Simulation summary

We ran harmonic transition-state theory on rev-vdW-DF2 on the fragmentation of the cyclic adsorbate CH(SiI)CHCHCHCH into Cp and SiI adspecies on the silicon-terminated (112) facet of tetragonal MoSi2 (remark: this method missed its lab check on barriers; the surface itself rearranges; a lower minimum than the products' lies just after the saddle) and found that its log10 of the backward rate constant in s⁻¹ (300 °C, per site at unit coverages) is 9.7.
We ran harmonic transition-state theory on optB88-vdW//rev-vdW-DF2 on the step in which adsorbed N2H4 and adsorbed F react to give adsorbed NH2NH and adsorbed HF on Mo(111) (remark: the same calculation in rev-vdW-DF2 missed its lab check on barriers) and found that its log10 of the backward rate constant in s⁻¹ (300 °C, per site at unit coverages) is 10.5.